| crystal | system | functional | remark | result |
|---|---|---|---|---|
| first transition state in the aqueous oxidation of the Si-Si bond of Si(OH)-Si across the dimer of a nine-atom cage cut from Si(100) and capped with H (a cluster model of silicon) by peracetic acid | 3 further explicit waters, etchant at 1 mol/L, multistep oxidation; at this point: Si-O forms and H transfer | ωB97M-V/SMD//B3LYP-D4 | - | Si(central)–Si(leaving) Wiberg index 0.92; charge of the central Si in Knizia's intrinsic atomic orbital scheme 0.66 e; q_IAO(leaving Si) 0.01 e; Wiberg bond order (WBO) of the forming silicon–oxygen bond 0.22 |
| Si(100)-(2×1), with one H on each dimer atom | tricarbonyl(cycloheptatriene)molybdenum adsorbed, 1.18 nm² cell, gas at 10 Pa | transition-state theory on HSE06-D3(BJ)//r²SCAN+rVV10 | not checked against measurements | log10 of the equilibrium site occupancy (fraction of sites) by the intact molecule at 250 °C, neglecting reactions -8.1 |